* gallium-doped silicon grown at 700 °C with a dopant concentration of 10^19.5 cm⁻³: r2SCAN (remark: an upper limit) log₁₀(compensating charge density/cm⁻³) 12